MgInGaO<sub>4</sub> [Imma] was studied in GGA-PBE, where its average volume per atom equals 12.0 Å³ per atom.

Within HSE06@PBE, a 2D sheet of Bi<sub>3</sub>SbS<sub>2</sub>TeSe<sub>3</sub> [Cm] (number of layers: 2) (remark: doubtful) is found to have an ionization potential of 6.12 eV.

Within SCAN, ordered InP<sub>0.4</sub>Sb<sub>0.6</sub> [Imm2] is found to have a calculated energy band gap of 0.00 eV.

Within MACE-MPA-0 (machine-learned potential), BaSrPb2O6 [Imm2] is found to have an E<sub>f</sub> of -1.86 eV per atom.

Within HSE06@PBE, the (0001) InGaO<sub>3</sub> surface [R-3] (t<sub>film</sub> = 14.0 Å) is found to have an ionization potential of 7.34 eV.

Within GGA-PBE, Cr3Fe3Ge2 [P-6m2] is found to have an a-axis lattice constant of 5.113 angstrom and a c-axis lattice parameter of 4.269 angstrom.

Within DFT-LDA, neutral nitrogen at an interstitial site in ZnZr<sub>2</sub> [I4/mmm] (simulation box of 27 atoms) is found to have an average DOS within approximately ±0.4 eV of the Fermi level of 0.902 states/eV per atom.

Within PBE+D3(BJ), MgAl<sub>2</sub>H<sub>8</sub> (magnesium alanate) [P-3m1] is found to have an average volume per atom of 12.1 Å³ per atom.

TcNi [P4/mmm] was studied in r²SCAN, where its average volume per atom equals 12.3 Å³ per atom.

Within r²SCAN, a neutral vacancy on the antimony sublattice (next to 3 Ga and 1 In) in In<sub>2</sub>GaSb<sub>3</sub> [P3m1] (24-atom host supercell, chemical potentials taken from the elemental phases) is found to have an E<sub>f</sub> of 2.74 eV.

A neutral vacancy on the chlorine sublattice (12-fold site) in orthorhombic barium chloride (simulation box of 24 atoms) was studied in HSE06@PBE, where its calculated maximum gap around the Fermi energy equals 4.739 eV, its calculated HOMO-LUMO energy gap ΔE<sub>HL</sub> equals 1.042 eV, its total spin magnetic moment of the cell equals 1 μ_B and its max. atomic spin moment m<sub>s</sub> equals 0.022 μ_B.

Within SCAN, the (010) Cd<sub>3</sub>Zn<sub>2</sub>Se<sub>4</sub>Te surface [Cm] (t<sub>film</sub> = 4.3 Å) is found to have a calculated energy band gap of 2.34 eV.